LiGeCl3 in R3c, (11-23) surface
functional: r2SCAN+rVV10
surface energy per unit area: 0.23 J m⁻²